First-principles data

| compound | symmetry | functional | density of states within about 0.2 eV of the Fermi level [states/eV per atom] | Drude plasma energy (mean over directions) [eV] | Drude plasma energy (in the basal plane) [eV] | Drude plasma energy (along c) [eV] | resistivity times mean free path, ρλ (mean over directions) [10⁻¹⁶ Ω m²] | resistivity times mean free path, ρλ (in the basal plane) [10⁻¹⁶ Ω m²] |
|---|---|---|---|---|---|---|---|---|
| calcium palladium aluminum silicide (CaPdAlSi2) | I-4m2 | r2SCAN | 0.207 | 4.561 | 4.813 | 4.009 | 19.93 | 18.54 |